DFT results

## alpha-quartz SiO2 (P3_221), P–S complex (P_Si–S_O), minimum-energy configuration at every charge state
HSE06 results
remark: not checked against measurements
defect level E(+1/-1) − E_v, hydrostatic strain with ΔV/V₀ = -1.5%: 5.623 eV
defect level E(+1/-1) − E_v, hydrostatic strain with ΔV/V₀ = +1.5%: 5.541 eV
(+1/-1) charge transition level above the VBM at -2% biaxial strain in the (001) plane: 5.655 eV
defect level E(+1/-1) − E_v in the most stable orientation, uniaxially stressed along [100] to -1% strain: 5.608 eV
defect level E(+1/-1) − E_v in the most stable orientation, uniaxially stressed along [100] to +1% strain: 5.549 eV